DFT results

At the GGA-PBE level, C54 TiSi2 [Fddd] shows a density of states within about 0.2 eV of the Fermi level of 0.368 states/eV per atom.

According to optB88-vdW, the (11-20) surface of Ti2AlC MAX phase [P63/mmc] (7.6 Å film) has a work function of 3.0 eV.